Formula; Case; Method; Remark; Result
H atom adsorbed on Mo(110) at a C precoverage of 9.1 nm⁻²; cell cross-section 1.75 nm^2; rev-vdW-DF2; "the surface itself rearranges; the layer rearranges into a lower form than its reference; may include a further rebuilding of the surface"; "net Bader charge on the adsorbate -0.50 e; work function change on adsorption 0.07 eV; highest harmonic wavenumber of the adsorbate 1300 cm-1"
bare W(110); "C atom (bonded to H, N and C, and to W of the surface; one of 2 alike) of intact adsorbed 1,3-dimethylimidazol-2-ylidene, coverage 0.88 per nm²"; r2SCAN on r2SCAN+rVV10 geometries; -; "Bader charge of C (ground state) 0.03 e; Bader charge of C (with the core hole, counting its charge) -0.88 e; adsorbate's gain of Bader electrons with the core hole (which overstates the charge transfer) 0.82"
bond-breaking step that turns adsorbed CH3CH(CH)CH3 into adsorbed CH3CH(C)CH3 plus hydrogen adatom on Al/Ni-terminated NiAl(110); -; optB88-vdW//rev-vdW-DF2; the same calculation in rev-vdW-DF2 missed its lab check; activation barrier from the adsorbed reactant 0.38 eV
gaseous YF3; name: yttrium trifluoride; ωB97M-V without VV10//ωB97X-D3(BJ); not checked against measurements; mean static electronic polarizability 4.56 Å³
gas-phase reaction Hf(MeCp)2Me(OMe) + NH3 → Hf(MeCp)Me(NH2)(OMe) + MeCpH; -; transition-state theory on CCSD(T)//PBE0-D3(BJ); "not checked against measurements; the barrier from the reactants' complex may be much higher"; "log10 of the rate per molecule in s⁻¹ under 100 Pa of the co-reactant (200 °C) -12.9; log10 of the rate per molecule in s⁻¹ under 100 Pa of the co-reactant (300 °C) -10.3; log10 of the rate per molecule in s⁻¹ under 100 Pa of the co-reactant (400 °C) -8.4"
bare (0001) face of ruthenium; "reaction RuCp2 → C10H9Ru* + H* (by C-H scission; RuCp2 = bis(cyclopentadienyl)ruthenium) at a full inhibitor layer of bis(dimethylamino)dimethylsilane (bound by SiMe2(NMe2)2 → SiC6H17N2* + ½ H2; 1.9 per nm²), 1.57 nm² supercell, gas pressure 10 Pa"; transition-state theory on r2SCAN+rVV10; "not checked against measurements; an unconfirmed saddle; assumes that the H is carried off; the inhibitors move aside, over an unknown barrier; with estimated vibrations"; "log10 of the net rate per site in s⁻¹, ignoring competing reactions (150 °C) -5.4; log10 of the net rate per site in s⁻¹, ignoring competing reactions (250 °C) -4.5; log10 of the net rate per site in s⁻¹, ignoring competing reactions (350 °C) -3.8"
ZnO; sodium atom occupying a zinc lattice site, charge -1, atom: Zn with 4 O at 1.91 to 1.99 Å, 3.2 Å from the defect; r2SCAN ΔSCF; such values missed their lab check, which had only other elements; "core-level Zn 2p binding-energy shift (relative to the perfect crystal) -0.53 eV; initial-state part of the Zn 2p shift (relative to the perfect crystal) -0.51 eV; final-state (screening) part of the Zn 2p shift (relative to the perfect crystal) -0.02 eV"
the second transition state in the aqueous cleavage of the Si-O bond of Si(OH)2F-OSi(OH)3 (a cluster model of SiO2) by water (helped by F⁻); "3 further explicit waters, etchant at 1 mol/L, associative path; at this point: H transfer"; B3LYP-D4/C-PCM; -; "Si-O distance (bond to the leaving group) 1.652 Å; magnitude of the imaginary frequency 583 cm-1"
cleavage of bromine from surface-bound Al(CH3)Br, with Al(CH3) and Br both staying adsorbed, on Al3Ta(110) terminated by aluminum; -; optB88-vdW//rev-vdW-DF2; this method puts whole depositions too far uphill; reaction energy (each species adsorbed separately) 0.41 eV
Ge-H cleavage in Ge(GeH3)(OH)2-H by F⁻ (Ge cluster model, aqueous); 3 additional explicit water molecules, 1 M etchant, associative mechanism; PBE0-D3(BJ)/SMD//B3LYP-D4; "this method missed its lab check; the change with temperature is unreliable; ωB97M-V's barriers for Ge and SiGe are far above those from measured etch rates"; log10 of the Eyring rate per bond in s⁻¹ (80 °C, 1 mol/L of etchant) -9.1
oxygen vacancy with added hydrogen and fluorine near the interface between amorphous SiO2 and amorphous InGaZnO4 (model 2); distance from interface 1 into the amorphous SiO2: 5.7 Å; DFT (r2SCAN); "one site in one model; not checked against measurements"; "passivation reaction energy (negative if exothermic) exchanging atoms with H2 molecules and F2 molecules (Fermi level at mid-gap of amorphous InGaZnO4) -5.02 eV; passivation reaction energy (negative if exothermic) from HF (Fermi level at mid-gap of amorphous InGaZnO4) -2.20 eV"
Ge(100)-(2×1), with one H on each dimer atom; "etch step (*Ge)GeF3 + HCl(g) → *GeH + GeClF3(g) (HCl breaking the last Ge-Ge back bond; once the site has reacted with 2 HF), 1.28 nm² cell"; RPBE//r2SCAN+rVV10; not checked against measurements; "adsorption energy before reaction (negative if bound) 0.01 eV; reaction energy (from the separated reactants to the separated products, at the best site found) -0.19 eV"
the gas-phase dissociative ionization e⁻ + RhCl2Br → RhCl2 + Br⁺ + 2 e⁻; -; r2SCAN-D4//ωB97X-D3(BJ); "not checked against measurements; a ground state's spin is unsure"; thermochemical threshold energy at 0 K 13.71 eV
nitrogen substituting for oxygen in amorphous indium gallium oxide with In:Ga = 1:2; O site with bonds to Ga (1.81, 1.86 Å) and In (2.06 Å) before defect formation, εF at the CBM, μ = ½E(N2) and ½E(O2); DD-PBE0; "a learned potential made the glass; not checked against measurements, and a related check on crystals missed; a single hole may be bound too weakly; one site in one model"; formation energy (charge 0) 4.70 eV
amorphous In-Ga-Zn oxide (In:Ga:Zn = 10:1:1); "O atom (neighbours Zn at 1.98 Å (which has 5 O), In at 2.19 Å (5 O), In at 2.24 Å (6 O), In at 2.37 Å (6 O); 2.38 Å from the defect) at an O vacancy (charge +2; the missing O was bonded to 2 In and 1 Zn; nearest metals In at 2.1 Å, Zn at 2.2 Å, In at 2.6 Å, In at 3.3 Å and In at 3.4 Å)"; LAK on r2SCAN geometries; "such values missed their lab check; a learned potential made the glass"; "quadrupole coupling C_Q of ¹⁷O 3.44 MHz; field-gradient asymmetry η 0.87"
H interstitial in 1:1:4 (In:Ga:Zn) amorphous In-Ga-Zn oxide; -; HSE06 (relaxed in HSE06); "a learned potential made the glass; not checked against measurements; only 11 of 24 sites gave a value; in r2SCAN it would probably ionise first at some sites; a larger cell would probably lower r2SCAN's barrier at most sites"; standard deviation over sites of the lowest single-hop barrier (charge -1, from H on metal to a hydroxyl) 0.23 eV
gaseous Ru(C6H6); name: (benzene)ruthenium; B2GP-PLYP-D3(BJ)//ωB97X-D3(BJ); not checked against measurements; "vertical ionization energy 6.42 eV; adiabatic ionization energy 6.37 eV; vertical electron affinity 0.43 eV; adiabatic electron affinity 0.48 eV; anion vertical detachment energy 0.44 eV"
an isolated pair of neutral Mg and Mn atoms; lowest electronic state found; scalar-relativistic r2SCAN; -; "energy of the next electron configuration found above the lowest (0.15 Å apart) 0.19 eV; energy of the next electron configuration found above the lowest (0.2 Å apart) 0.98 eV; energy of the next electron configuration found above the lowest (0.3 Å apart) 0.89 eV; energy of the next electron configuration found above the lowest (0.35 Å apart) 0.64 eV; energy of the next electron configuration found above the lowest (0.6 Å apart) 0.98 eV; energy of the next electron configuration found above the lowest (0.8 Å apart) 0.79 eV"
elementary step MoO2Br2* + SiCl3* → MoO2Br* + SiBrCl3* on Si-terminated Mo3Si(110); -; rev-vdW-DF2; "this method missed its lab check; the top lies below the separated reactants or products"; activation barrier from the separately adsorbed reactants 0.66 eV
Si–O bond-breaking reaction of the SiO2 model cluster SiF3-OSiH3 with HF and AcOH in water; 1 M pre-complexed etchant, +3 explicit H2O, associative route; ωB97M-V/C-PCM//B3LYP-D4; this method missed its lab check; Gibbs energy of the product complex relative to the separated reactants (25 °C) 19.1 kJ/mol
the second intermediate in the aqueous cleavage of the Si-C bond of SiF3-CH3 (a cluster model of a low-k organosilicate) by F⁻; "4 further explicit waters, etchant at 1 mol/L, associative path; at this point: adduct"; ωB97M-V/SMD//B3LYP-D4; -; "Si-C Wiberg bond order (bond to the leaving group) 0.73; intrinsic atomic orbital charge on the central Si 1.89 e; intrinsic atomic orbital charge on the leaving C -0.93 e; Si-O Wiberg bond order (new bond) 0.33"
monolayer h-BN; etch step ClF3(g) → ClF2 (near the surface, with no covalent bond to it) + F (on 1 B), where the ClF2 is held as an anion (ClF3 breaking its Cl-F bond), supercell cross-section 1.35 nm²; HSE06-D3(BJ)//r2SCAN+rVV10; -; "calculated gap of the thin slab with its surface states (before the step) 6.08 eV; highest occupied level of the slab (before the step, relative to vacuum) -7.01 eV; lowest unoccupied level of the slab (before the step, relative to vacuum) -0.93 eV; calculated gap of the thin slab with its surface states (at the transition state) 0.97 eV"
cleavage of the Si–N bond by H3PO4 in water for the Si(NH2)3-NHBH2 cluster model of SiBN; 3 additional explicit water molecules, 1 M etchant, associative mechanism; PBE0-D3(BJ)/SMD//B3LYP-D4; this method missed its lab check; "Gibbs energy of the reactant complex relative to the separated reactants (25 °C) -20.4 kJ/mol; Gibbs energy of the first transition state relative to the separated reactants (Si-O forms and H transfer, 25 °C) 13.6 kJ/mol; Gibbs energy of the first intermediate relative to the separated reactants (adduct, 25 °C) -78.2 kJ/mol; Gibbs energy of the second transition state relative to the separated reactants (H transfer, 25 °C) 13.9 kJ/mol; Gibbs energy of the second intermediate relative to the separated reactants (adduct, 25 °C) 15.5 kJ/mol; Gibbs energy of the third transition state relative to the separated reactants (Si-N breaks, 25 °C) 20.6 kJ/mol"
reaction Sc(MeCp)3* → Sc(MeCp)2* + (MeCp)* on Al/Sc-terminated Al3Sc(111); -; harmonic transition-state theory on RPBE//rev-vdW-DF2; only an estimate, as no saddle converged; "log10 of the forward rate constant in s⁻¹ (200 °C) -1.2; log10 of the forward rate constant in s⁻¹ (300 °C) 1.2; log10 of the forward rate constant in s⁻¹ (400 °C) 2.9; log10 of the backward rate constant in s⁻¹ (300 °C, per site at unit coverages) 0.0; log10 of the reaction probability per collision from the gas (300 °C) -17.2"